Task: estimate the HISS result for interstitial H near the interface of SiO2 on 4H-SiC(1-100) (5.6 Å into the 4H-SiC from interface 2, bonded to 1 C at charge +1, bonded to 4 Si at charge -1) (remark: one site in one model; the same calculation in HSE06 missed its lab check).
Answer: effective correlation energy U for defect charge q = 0 -1.35 eV

Task: estimate the TASK result for substitutional nitrogen (N_O) near the interface in an amorphous Al₂O₃-on-InGa₃Zn₂O₈ stack, both layers amorphous (0.7 Å into the amorphous Al2O3 from interface 1, at a site bonded to 3 Al) (remark: one site in one model; includes a wider rearrangement of the stack; not converged with the cell's size; the same calculation in HSE06 missed its lab check).
Answer: effective correlation energy U for defect charge q = +1 0.78 eV and effective correlation energy U for defect charge q = 0 0.46 eV